First-principles data

formula & symmetry & method & result \\
\hline
Co1 Ga5 Y1 & P4/mmm, No. 123 & r²SCAN & volume-normalized absorption cross section of a small nanosphere in water (400–700 nm) 9.3 μm²/μm³; volume-normalized absorption cross section of a small nanosphere in water (700–1350 nm) 5.1 μm²/μm³ \\
C4 Mg2 Na6 O16 S1 & Fd-3, No. 203 & r²SCAN+SOC & valence-band spin splitting Δ$_v$ 0.00 meV; valence-band linear Rashba/Dresselhaus spin-splitting coefficient 0.00 eV Å; conduction band spin-splitting energy 0.00 meV; conduction-band spin-splitting constant α 0.00 eV Å \\